Relaxed structures from a DFT study of monolayer GaSe-type InTe on a polar monolayer of α-In2Se3-type Ga2Se3; √3×√3 on 2×2 cells, rotated by 30°, the polar layer strained to fit

They can include metastable forms, forms that only their symmetry keeps from distorting, and reference structures, such as a clean host or a free molecule. Many lattices were held, and may come from another functional.

A free-standing sheet (2 In and 2 Te atoms), relaxed in r2SCAN+rVV10 with the lattice free:
4
Lattice="3.7216 -2.1487 0 3.7216 2.1487 0 0 0 20" pbc="T T F"
Te 0 0 7.217
In 2.481 0 8.609
In 2.481 0 11.391
Te 0 0 12.783

A free-standing sheet (2 Ga and 3 Se atoms), relaxed in r2SCAN+rVV10:
5
Lattice="3.223 -1.8608 0 3.223 1.8608 0 0 0 21" pbc="T T F"
Se 0 0 7.329
Ga 2.149 0 8.486
Se 2.149 0 10.807
Ga 4.297 0 12.418
Se 0 0 13.669

A free-standing sheet (2 In and 2 Te atoms), relaxed in rev-vdW-DF2 with the lattice free:
4
Lattice="3.7444 -2.1618 0 3.7444 2.1618 0 0 0 20" pbc="T T F"
Te 0 0 7.191
In 2.496 0 8.6
In 2.496 0 11.4
Te 0 0 12.809

A free-standing sheet (2 Ga and 3 Se atoms), relaxed in rev-vdW-DF2:
5
Lattice="3.2427 -1.8722 0 3.2427 1.8722 0 0 0 21" pbc="T T F"
Se 0 0 7.289
Ga 2.162 0 8.471
Se 2.162 0 10.821
Ga 4.324 0 12.435
Se 0 0 13.71

A free-standing sheet (8 Ga, 6 In, 12 Se and 6 Te atoms), loosely relaxed in rev-vdW-DF2:
32
Lattice="6.4855 -3.7444 0 6.4855 3.7444 0 0 0 30" pbc="T T F"
Se 7.572 -1.875 7.196
Se 4.324 0 7.191
Se 10.809 0.006 7.196
Se 7.561 1.869 7.196
Ga 3.237 -1.867 8.376
Ga 0 0 8.38
Ga 6.484 -0.007 8.376
Ga 3.25 1.874 8.376
Se 3.25 -1.875 10.729
Se 0 0 10.73
Se 6.484 0.008 10.729
Se 3.237 1.867 10.729
Ga 5.417 -1.861 12.343
Ga 2.166 -0.016 12.343
Ga 8.647 0 12.334
Ga 5.388 1.877 12.343
Se 7.59 -1.884 13.617
Se 4.324 0 13.638
Se 10.808 0.026 13.617
Se 7.544 1.858 13.617
Te 2.172 -1.243 17.145
Te 6.476 -1.242 17.145
Te 4.323 2.485 17.145
In 8.642 -2.493 18.556
In 10.809 1.242 18.556
In 6.491 1.251 18.556
In 8.644 -2.494 21.357
In 10.809 1.244 21.357
In 6.489 1.25 21.357
Te 2.165 -1.247 22.766
Te 6.483 -1.246 22.766
Te 4.323 2.493 22.766

A free-standing sheet (8 Ga, 6 In, 12 Se and 6 Te atoms), loosely relaxed in rev-vdW-DF2:
32
Lattice="6.4855 -3.7444 0 6.4855 3.7444 0 0 0 30" pbc="T T F"
Se 7.566 -1.872 7.159
Se 4.324 0 7.168
Se 10.809 0 7.159
Se 7.566 1.872 7.159
Ga 9.727 -1.869 8.345
Ga 0 0 8.339
Ga 6.489 0 8.345
Ga 9.727 1.869 8.345
Se 9.727 -1.87 10.696
Se 0 0 10.693
Se 6.487 0 10.696
Se 9.727 1.87 10.696
Ga 5.408 -1.878 12.304
Ga 2.155 0 12.304
Ga 8.647 0 12.318
Ga 5.408 1.878 12.304
Se 7.565 -1.874 13.596
Se 4.324 0 13.563
Se 10.811 0 13.596
Se 7.566 1.874 13.596
Te 0 0 17.103
Te 8.647 0 17.104
Te 4.324 0 17.192
In 6.509 -1.262 18.544
In 10.809 -1.221 18.544
In 8.624 2.482 18.544
In 6.499 -1.256 21.344
In 10.809 -1.233 21.344
In 8.634 2.489 21.344
Te 4.324 0 22.727
Te 0 0 22.766
Te 8.647 0 22.767

A free-standing sheet (8 Ga, 6 In, 12 Se and 6 Te atoms), relaxed in r2SCAN+rVV10:
32
Lattice="6.446 -3.7216 0 6.446 3.7216 0 0 0 30" pbc="T T F"
Se 7.512 -1.856 7.219
Se 4.297 0 7.218
Se 10.743 -0.01 7.219
Se 7.529 1.866 7.219
Ga 3.234 -1.867 8.375
Ga 0 0 8.378
Ga 6.446 0.013 8.375
Ga 3.212 1.854 8.375
Se 3.219 -1.856 10.698
Se 0 0 10.699
Se 6.444 -0.006 10.698
Se 3.229 1.862 10.698
Ga 5.35 -1.871 12.311
Ga 2.151 0.024 12.311
Ga 8.595 0 12.297
Ga 5.392 1.847 12.311
Se 7.497 -1.845 13.558
Se 4.297 0 13.573
Se 10.741 -0.029 13.558
Se 7.546 1.873 13.558
Te 4.297 -2.458 17.204
Te 2.169 1.229 17.204
Te 6.426 1.229 17.204
In 0 0 18.579
In 4.297 0 18.63
In 8.595 0 18.579
In 0 0 21.364
In 4.297 0 21.404
In 8.595 0 21.364
Te 8.585 -2.475 22.769
Te 6.456 1.246 22.769
Te 10.743 1.229 22.769

A free-standing sheet (8 Ga, 6 In, 12 Se and 6 Te atoms), loosely relaxed in rev-vdW-DF2:
32
Lattice="6.4855 -3.7444 0 6.4855 3.7444 0 0 0 30" pbc="T T F"
Se 5.405 -1.874 7.158
Se 2.16 0.001 7.158
Se 8.647 0 7.154
Se 5.406 1.873 7.158
Ga 9.728 -1.871 8.431
Ga 0 0 8.435
Ga 6.487 0 8.431
Ga 9.728 1.871 8.431
Se 7.564 -1.867 10.047
Se 4.324 0 10.041
Se 10.806 -0.005 10.047
Se 7.572 1.872 10.047
Ga 7.56 -1.861 12.399
Ga 4.324 0 12.39
Ga 10.803 -0.011 12.399
Ga 7.579 1.873 12.399
Se 5.389 -1.88 13.576
Se 2.162 0.017 13.576
Se 8.647 0 13.603
Se 5.419 1.863 13.576
Te 6.494 -1.243 17.208
Te 10.8 -1.243 17.208
Te 8.647 2.486 17.208
In 4.328 -2.494 18.621
In 2.162 1.243 18.621
In 6.481 1.251 18.621
In 4.327 -2.495 21.421
In 2.162 1.245 21.421
In 6.482 1.25 21.421
Te 6.488 -1.247 22.83
Te 10.807 -1.247 22.83
Te 8.647 2.493 22.83

A free-standing sheet (8 Ga, 6 In, 12 Se and 6 Te atoms), loosely relaxed in rev-vdW-DF2:
32
Lattice="6.4855 -3.7444 0 6.4855 3.7444 0 0 0 30" pbc="T T F"
Se 5.403 -1.87 7.13
Se 2.165 0 7.13
Se 8.647 0 7.136
Se 5.403 1.87 7.13
Ga 3.244 -1.871 8.408
Ga 0 0 8.401
Ga 6.484 0 8.408
Ga 3.243 1.871 8.408
Se 7.564 -1.877 10.017
Se 4.324 0 10.029
Se 10.815 0 10.017
Se 7.564 1.877 10.017
Ga 7.562 -1.881 12.367
Ga 4.324 0 12.382
Ga 10.819 0 12.367
Ga 7.561 1.881 12.367
Se 8.647 0 13.523
Se 5.405 -1.873 13.568
Se 2.16 0 13.568
Se 5.405 1.873 13.568
Te 0 0 17.155
Te 4.324 0 17.157
Te 8.647 0 17.237
In 6.464 -1.261 18.594
In 2.161 -1.223 18.594
In 4.345 2.484 18.594
In 6.472 -1.256 21.395
In 2.162 -1.233 21.395
In 4.337 2.489 21.395
Te 0 0 22.817
Te 4.324 0 22.817
Te 8.647 0 22.777

A free-standing sheet (8 Ga, 6 In, 12 Se and 6 Te atoms), relaxed in r2SCAN+rVV10:
32
Lattice="6.446 -3.7216 0 6.446 3.7216 0 0 0 30" pbc="T T F"
Se 5.374 -1.861 7.194
Se 2.147 -0.002 7.194
Se 8.595 0 7.192
Se 5.371 1.863 7.194
Ga 9.668 -1.86 8.444
Ga 0 0 8.447
Ga 6.447 0.001 8.444
Ga 9.669 1.86 8.444
Se 7.526 -1.861 10.057
Se 4.297 0 10.052
Se 10.741 0.005 10.057
Se 7.517 1.856 10.057
Ga 7.532 -1.862 12.379
Ga 4.297 0 12.371
Ga 10.739 0.011 12.379
Ga 7.513 1.851 12.379
Se 5.385 -1.852 13.53
Se 2.15 -0.016 13.53
Se 5.357 1.868 13.53
Se 8.595 0 13.551
Te 8.594 -2.46 17.246
Te 6.464 1.23 17.246
Te 10.725 1.23 17.246
In 0 0 18.626
In 4.297 0 18.625
In 8.595 0 18.667
In 0 0 21.41
In 4.297 0 21.409
In 8.595 0 21.442
Te 4.306 -2.476 22.812
Te 2.149 1.231 22.812
Te 6.437 1.245 22.812

A free-standing sheet (8 Ga, 6 In, 12 Se and 6 Te atoms), relaxed in rev-vdW-DF2:
32
Lattice="6.4855 -3.7444 0 6.4855 3.7444 0 0 0 30" pbc="T T F"
Se 7.556 -1.867 7.201
Se 4.324 0 7.197
Se 10.809 -0.012 7.201
Se 7.576 1.878 7.201
Ga 3.256 -1.878 8.382
Ga 0 0 8.386
Ga 6.484 0.015 8.382
Ga 3.231 1.864 8.382
Se 3.234 -1.865 10.734
Se 0 0 10.737
Se 6.484 -0.011 10.734
Se 3.253 1.876 10.734
Ga 5.378 -1.883 12.35
Ga 2.165 0.029 12.35
Ga 8.647 0 12.336
Ga 5.428 1.855 12.35
Se 7.536 -1.852 13.622
Se 4.324 0 13.64
Se 10.807 -0.036 13.622
Se 7.599 1.888 13.622
Te 4.323 -2.464 17.137
Te 2.191 1.232 17.137
Te 6.458 1.231 17.137
In 0 0 18.521
In 8.647 0 18.523
In 4.324 0 18.598
In 0 0 21.327
In 8.647 0 21.328
In 4.324 0 21.388
Te 8.632 -2.487 22.757
Te 10.809 1.23 22.757
Te 6.501 1.257 22.757

A free-standing sheet (8 Ga, 6 In, 12 Se and 6 Te atoms), relaxed in rev-vdW-DF2:
32
Lattice="6.4855 -3.7444 0 6.4855 3.7444 0 0 0 30" pbc="T T F"
Se 5.408 -1.872 7.166
Se 2.16 -0.003 7.166
Se 8.647 0 7.164
Se 5.403 1.875 7.166
Ga 9.726 -1.872 8.439
Ga 0 0 8.443
Ga 6.486 0.002 8.439
Ga 9.73 1.871 8.439
Se 4.324 0 10.049
Se 7.574 -1.873 10.056
Se 10.806 0.007 10.056
Se 7.562 1.866 10.056
Ga 7.581 -1.874 12.407
Ga 4.324 0 12.399
Ga 10.803 0.013 12.407
Ga 7.558 1.861 12.407
Se 5.421 -1.862 13.584
Se 2.163 -0.019 13.584
Se 8.647 0 13.608
Se 5.388 1.881 13.584
Te 8.647 -2.468 17.195
Te 6.51 1.234 17.195
Te 10.785 1.234 17.195
In 0 0 18.586
In 4.324 0 18.586
In 8.647 0 18.647
In 0 0 21.391
In 4.324 0 21.391
In 8.647 0 21.438
Te 4.336 -2.489 22.816
Te 2.162 1.234 22.816
Te 6.473 1.255 22.816

A free-standing sheet (2 In and 2 Te atoms), relaxed in optB86b-vdW with the lattice free:
4
Lattice="3.7324 -2.1549 0 3.7324 2.1549 0 0 0 20" pbc="T T F"
Te 0 0 7.19
In 2.488 0 8.604
In 2.488 0 11.396
Te 0 0 12.81

A free-standing sheet (2 Ga and 3 Se atoms), relaxed in optB86b-vdW:
5
Lattice="3.2323 -1.8662 0 3.2323 1.8662 0 0 0 21" pbc="T T F"
Se 0 0 7.287
Ga 2.155 0 8.474
Se 2.155 0 10.821
Ga 4.31 0 12.434
Se 0 0 13.711

A free-standing sheet (8 Ga, 6 In, 12 Se and 6 Te atoms), relaxed in optB86b-vdW:
32
Lattice="6.4646 -3.7324 0 6.4646 3.7324 0 0 0 30" pbc="T T F"
Se 7.532 -1.861 7.198
Se 4.31 0 7.194
Se 10.775 -0.012 7.198
Se 7.552 1.872 7.198
Ga 3.246 -1.872 8.382
Ga 0 0 8.387
Ga 6.463 0.015 8.382
Ga 3.22 1.858 8.382
Se 3.223 -1.859 10.732
Se 0 0 10.735
Se 6.463 -0.012 10.732
Se 3.243 1.87 10.732
Ga 5.36 -1.878 12.348
Ga 2.158 0.029 12.348
Ga 8.62 0 12.334
Ga 5.411 1.848 12.348
Se 7.511 -1.846 13.623
Se 4.31 0 13.641
Se 10.772 -0.037 13.623
Se 7.575 1.883 13.623
Te 4.309 -2.455 17.137
Te 2.184 1.228 17.137
Te 6.436 1.227 17.137
In 0 0 18.526
In 8.62 0 18.527
In 4.31 0 18.603
In 0 0 21.325
In 8.62 0 21.326
In 4.31 0 21.388
Te 8.604 -2.479 22.76
Te 10.774 1.226 22.76
Te 6.481 1.253 22.76

A free-standing sheet (8 Ga, 6 In, 12 Se and 6 Te atoms), relaxed in optB86b-vdW:
32
Lattice="6.4646 -3.7324 0 6.4646 3.7324 0 0 0 30" pbc="T T F"
Se 5.391 -1.866 7.166
Se 2.153 -0.003 7.166
Se 8.62 0 7.164
Se 5.385 1.869 7.166
Ga 9.695 -1.867 8.442
Ga 0 0 8.446
Ga 6.465 0.002 8.442
Ga 9.699 1.864 8.442
Se 7.549 -1.867 10.058
Se 4.31 0 10.052
Se 10.772 0.007 10.058
Se 7.538 1.86 10.058
Ga 7.557 -1.868 12.406
Ga 4.31 0 12.398
Ga 10.769 0.014 12.406
Ga 7.532 1.854 12.406
Se 5.404 -1.856 13.588
Se 2.156 -0.02 13.588
Se 8.62 0 13.612
Se 5.369 1.876 13.588
Te 8.62 -2.46 17.189
Te 6.489 1.23 17.189
Te 10.75 1.23 17.189
In 0 0 18.585
In 4.31 0 18.584
In 8.62 0 18.647
In 0 0 21.383
In 4.31 0 21.383
In 8.62 0 21.432
Te 4.323 -2.481 22.813
Te 2.155 1.229 22.813
Te 6.452 1.251 22.813
